First-principles data

optB88-vdW//rev-vdW-DF2 run on reaction between the adsorbates Ti(N(CH3)2)2Cl2 and Al(CH3)2 that leaves Ti(N(CH3)2)2Cl and Al(CH3)2Cl bound to the aluminum-terminated (110) face of gamma-TiAl (remark: this method puts whole depositions too far uphill) finished: ΔE of reaction with adsorbates at infinite separation = -0.11 eV
optB88-vdW//r2SCAN+rVV10 run on bare Mo(110), reaction Mo(NtBu)2(NMe2)2 → Mo(NtBu)2(NMe2)* + NMe2* (Mo(NtBu)2(NMe2)2 = bis(tert-butylimido)bis(dimethylamido)molybdenum) at a full inhibitor layer of aniline (bound by aniline → C6H6N* + ½ H2; 2.6 per nm²), less one molecule per cell,, 1.54 nm² cell (remark: not checked against measurements; a product has no bond to the surface, and might desorb) finished: adsorbed-product state energy with respect to the isolated reactants = -1.18 eV
optB88-vdW//rev-vdW-DF2 run on reaction Sc(N(CH3)2)2* → Sc(CH3NCH2)(N(CH3)2)* + H* on Al/Sc-terminated Al3Sc(111) (remark: this method puts whole depositions too far uphill) finished: ΔE of reaction with adsorbates at infinite separation = -0.02 eV
RPBE//rev-vdW-DF2 run on dissociation of adsorbed NHN into adsorbed N2 and H on Rh(111) (remark: not checked against measurements) finished: ΔE of reaction with adsorbates at infinite separation = -1.24 eV
RPBE//rev-vdW-DF2 run on breakdown of Al(CH2CHCH2)(C2H5) already adsorbed on Al/Ir-terminated IrAl(110) into Al(C2H5)* and CH2CHCH2* (remark: this method puts whole depositions too far uphill) finished: ΔE of reaction with adsorbates at infinite separation = -0.68 eV
HSE06-D3(BJ)//r2SCAN+rVV10 run on Si(100)-(2×1):Cl with one Cl per dimer atom, etch step (*Si)2(*SiCl)Si• + CF3I(g) → (*Si)2(*SiCl)SiI + CF3(g) (the dangling bond taking I from CF3I), 1.18 nm² cell (remark: not checked against measurements) finished: overall reaction energy (isolated reactants to isolated products) = -0.73 eV, reaction energy from separated reactants to adsorbed products = -0.84 eV, desorption energy of the gas-phase product = 0.11 eV
RPBE//r2SCAN+rVV10 run on pristine tetragonal SrTiO3(001) with TiO2 termination, etch step *OH + *OH → *O + H2O(g) (H2O forming from OH and a neighbouring OH; once the site has reacted with 2 HF), 1.21 nm² cell (remark: not checked against measurements; the initial surface may have a lower form) finished: net reaction energy after product desorption = 0.55 eV, reaction energy to the adsorbed products, before desorption = 0.63 eV
rev-vdW-DF2 on r2SCAN+rVV10 geometries run on a-SiO2 (1 OH per 6 Si, Si36O75H6 supercell), reaction Si-O + H2O → Si-OH + H-O of one molecule with one Si-O bond, at one 1.62 Å bond picked as typical, with the attacked Si bonded to 4 O, and the leaving O to 2 Si at an angle of 142° to the bond (remark: the same calculation in r2SCAN+rVV10 missed its lab check on reaction energies; the glass is a bond-switching model) finished: net reaction energy E_rxn (reference: molecule in vacuum and empty glass matrix, negative values favorable) = 0.17 eV
HSE06-D3(BJ)//r2SCAN+rVV10 run on hydroxylated monoclinic ZrO2(-111), with 4.5 bridging OH per nm², reaction O-H* + HfCl4 → O-HfCl3* + HCl at a full inhibitor layer of butylphosphonic acid (bound by BuPO3H2 + OH* → PC4H10O3* + H2O; 4.5 per nm²), less one molecule per cell,, 1.33 nm² cell (remark: not checked against measurements; other bonds change too; the reference layer relaxed to a lower form; the separated products may be too high) finished: overall reaction energy, separated reactants to separated products = -0.30 eV
r2SCAN+rVV10//rev-vdW-DF2 run on formation of SiN(C(CH3)(NCH3))(CH3)* and H* from SiHN(C(CH3)(NCH3))(CH3)* on the Si-terminated (011) facet of RhSi in the MnP structure (indexed with b < a < c) (remark: not checked against measurements) finished: ΔE of reaction with adsorbates at infinite separation = 0.04 eV
r2SCAN+rVV10//rev-vdW-DF2 run on elementary step Mo(NH3)F4* → Mo(NH3)F3* + F* on β-Mo2N(001) (Mo/N termination) (remark: this method puts whole depositions too far uphill; may include the slab's own magnetism) finished: ΔE of reaction with adsorbates at infinite separation = 0.60 eV
r2SCAN+rVV10//rev-vdW-DF2 run on loss of N(CH3)2 from surface-bound Al(CH2CHCH2)(N(CH3)2), giving Al(CH2CHCH2)* + N(CH3)2*, on Al/Co-terminated CoAl(110) (remark: this method puts whole depositions too far uphill; the slab's lower magnetic state isn't used) finished: ΔE of reaction with adsorbates at infinite separation = 0.00 eV
RPBE//r2SCAN+rVV10 run on low-cristobalite SiO2(101) with 4.9 single silanol groups per square nanometre, reaction O-Hf(NEt2)3* + H2O + H2O → O-Hf(NEt2)2(OH)* + HNEt2 + H2O (co-reactant's ligand exchange; following O-H* + Hf(NEt2)4 → O-Hf(NEt2)3* + HNEt2; the grafted Hf is bonded to one O and one OH of the surface), 1.63 nm² cell (remark: not checked against measurements; other bonds change too) finished: reaction energy ΔE, separated reactants → separated products = -1.88 eV, reaction energy from separated reactants to adsorbed products, before desorption = -1.33 eV, ΔE_des for release of both gas-phase products = -0.55 eV
rev-vdW-DF2//r2SCAN+rVV10 run on a-HfO2 with a surface OH coverage of 6.7 per nm², reaction C5H13O2Si* + H2 → C5H14O2Si + H* at a full inhibitor layer of trimethoxy(propyl)silane (bound by Si(nPr)(OMe)3 + H* → SiC5H13O2* + CH4O; 2.5 per nm²), 1.19 nm² cell (remark: r2SCAN+rVV10 missed its lab check on layers' densities and losses; one patch of a glass that a learned potential made; the reference surface relaxed to a lower form) finished: adsorbed-product state energy with respect to the isolated reactants = 1.72 eV, overall reaction energy, separated reactants to separated products = 2.06 eV, by-product desorption energy = 0.34 eV
r2SCAN+rVV10//rev-vdW-DF2 run on elementary step *IrF → *Ir + *F on Ir(211) (remark: this method puts whole depositions too far uphill) finished: ΔE of reaction with adsorbates at infinite separation = 0.34 eV
rev-vdW-DF2 run on the reaction CH3CH* → CH3* + CH* on Co(0001) (remark: not checked against measurements) finished: ΔE of reaction with adsorbates at infinite separation = -0.15 eV
optB88-vdW//rev-vdW-DF2 run on SiI4* → SiI3* + I* on Ni/Si-terminated NiSi(111) (remark: not checked against measurements) finished: ΔE of reaction with adsorbates at infinite separation = -1.87 eV
PBE0-D3(BJ) on r2SCAN+rVV10 geometries run on amorphous MgSiO3 network, reaction Mg-O + HF → Mg-F + H-O of one molecule with one Mg-O bond, lowest found in a search over such bonds (remark: the same calculation in r2SCAN+rVV10 missed its lab check on reaction energies; a learned potential made the glass; the search is unsure in glasses with a metal) finished: net reaction energy E_rxn (reference: molecule in vacuum and empty glass matrix, negative values favorable) = -1.61 eV
PBE0-D3(BJ) on r2SCAN+rVV10 geometries run on amorphous GeSe2 network, reaction Se-Se + HF → Se-F + H-Se of one molecule with one Se-Se bond, at one 2.41 Å bond picked for a low transition state and for a low product, with the attacked Se bonded to 1 Ge and 1 Se, and the leaving Se to 1 Ge and 1 Se at an angle of 86° to the bond (remark: the same calculation in r2SCAN+rVV10 missed its lab check on reaction energies; a learned potential made the glass) finished: net reaction energy E_rxn (reference: molecule in vacuum and empty glass matrix, negative values favorable) = 0.93 eV
optB88-vdW//rev-vdW-DF2 run on reaction N(CH3)2* + N2H4* → HN(CH3)2* + NH2NH* on N-terminated ε-TaN(10-11) (remark: not checked against measurements) finished: ΔE of reaction with adsorbates at infinite separation = -0.58 eV
ωB97M-V//r2SCAN+rVV10 run on amorphous Al2O3 with 7.2 OH per nm², reaction C4H10O3P* + H* → C4H10 + HO3P* at a full inhibitor layer of butylphosphonic acid (bound by BuPO3H2 + OH* → PC4H10O3* + H2O; 5.4 per nm²), 1.11 nm² cell (remark: r2SCAN+rVV10 missed its lab check on layers' densities and losses; one patch of a glass that a learned potential made; other bonds change too; the slab has a lower form) finished: ΔE_rxn to the adsorbed products = -1.37 eV, reaction energy including product desorption = -1.04 eV, by-product desorption energy = 0.33 eV
rev-vdW-DF2 run on reaction Ni(cyclo[CCHCHCHCH])(Cp)* → Ni(Cp)* + cyclo[CCHCHCHCH]* on Si-terminated NiSi2(111) (remark: this method puts whole depositions too far uphill) finished: ΔE of reaction with adsorbates at infinite separation = -0.80 eV
r2SCAN+rVV10//rev-vdW-DF2 run on formation of SiI3* and an adsorbed hydrogen atom from SiHI3* on silicon-terminated C49-type TiSi2(021) (Miller indices for a < c < b) (remark: not checked against measurements; the surface itself rearranges; an adsorbate has partly split) finished: ΔE of reaction with adsorbates at infinite separation = -1.15 eV
PBE0-D3(BJ) on r2SCAN+rVV10 geometries run on amorphous HfAl2O5 network, reaction Al-O + H2O → Al-OH + H-O of one molecule with one Al-O bond, at one 1.96 Å bond picked as typical, with the attacked Al bonded to 6 O, and the leaving O to 4 Al at angles of 92°, 102° and 166° to the bond (remark: the same calculation in r2SCAN+rVV10 missed its lab check on reaction energies; a learned potential made the glass; other bonds change too; the search is unsure in glasses with a metal; the molecule falls apart with no barrier) finished: net reaction energy E_rxn (reference: molecule in vacuum and empty glass matrix, negative values favorable) = 0.42 eV